AgGa₄Ir (space group Cmmm, #65) by DFT (r2SCAN) -> reflectivity (450 nm) 48 %, reflectivity (550 nm) 50 %, reflectivity (633 nm) 57 %, reflectivity (650 nm) 57 %
IrCu4Zn4 (space group I4/mmm) by DFT (r2SCAN) -> reflectivity (450 nm) 58 %, reflectivity (550 nm) 67 %, reflectivity (633 nm) 67 %, reflectivity (650 nm) 67 %
Ni₆SiSn₂ (space group P6̄2m, #189) by DFT (r2SCAN) -> reflectivity (450 nm) 49 %, reflectivity (550 nm) 56 %, reflectivity (633 nm) 60 %, reflectivity (650 nm) 61 %
CaCoGa5 (space group P4/mmm) by DFT (r2SCAN) -> reflectivity (450 nm) 66 %, reflectivity (550 nm) 64 %, reflectivity (633 nm) 57 %, reflectivity (650 nm) 57 %
Al₃Ni₅Si₂ (space group Cmcm, #63) by DFT (r2SCAN) -> reflectivity (450 nm) 39 %, reflectivity (550 nm) 41 %, reflectivity (633 nm) 50 %, reflectivity (650 nm) 52 %
Sc2Si3 (space group Fdd2) by DFT (r2SCAN) -> reflectivity (450 nm) 54 %, reflectivity (550 nm) 56 %, reflectivity (633 nm) 57 %, reflectivity (650 nm) 57 %
B₂NbTi (space group Amm2, #38) by DFT (r2SCAN) -> reflectivity (450 nm) 44 %, reflectivity (550 nm) 48 %, reflectivity (633 nm) 51 %, reflectivity (650 nm) 52 %
NiRh2Zn8 (space group Immm) by DFT (r2SCAN) -> reflectivity (450 nm) 47 %, reflectivity (550 nm) 59 %, reflectivity (633 nm) 60 %, reflectivity (650 nm) 60 %
HoPtGa (space group Pnma) by DFT (r2SCAN) -> reflectivity (450 nm) 40 %, reflectivity (550 nm) 47 %, reflectivity (633 nm) 52 %, reflectivity (650 nm) 52 %
Ca2MgPtAl3Ge2 (space group Amm2) by DFT (r2SCAN) -> reflectivity (450 nm) 54 %, reflectivity (550 nm) 51 %, reflectivity (633 nm) 55 %, reflectivity (650 nm) 55 %
LaSi5 (space group C2/m) by DFT (r2SCAN) -> reflectivity (450 nm) 49 %, reflectivity (550 nm) 49 %, reflectivity (633 nm) 48 %, reflectivity (650 nm) 49 %
Al₆Au₁₂Sr (space group R3̄m, #166) by DFT (r2SCAN) -> reflectivity (450 nm) 73 %, reflectivity (550 nm) 79 %, reflectivity (633 nm) 80 %, reflectivity (650 nm) 80 %
B₂La₃Pd₁₃ (space group P6/mmm, #191) by DFT (r2SCAN) -> reflectivity (450 nm) 54 %, reflectivity (550 nm) 55 %, reflectivity (633 nm) 55 %, reflectivity (650 nm) 55 %
CaIrY (space group F4̄3m, #216) by DFT (r2SCAN) -> reflectivity (450 nm) 36 %, reflectivity (550 nm) 43 %, reflectivity (633 nm) 62 %, reflectivity (650 nm) 64 %
BHf₃N₃Zr (space group Pm3̄m, #221) by DFT (r2SCAN) -> reflectivity (450 nm) 35 %, reflectivity (550 nm) 46 %, reflectivity (633 nm) 54 %, reflectivity (650 nm) 53 %
AuLa₂Ni₄Si₃ (space group P4̄m2, #115) by DFT (r2SCAN) -> reflectivity (450 nm) 44 %, reflectivity (550 nm) 54 %, reflectivity (633 nm) 56 %, reflectivity (650 nm) 55 %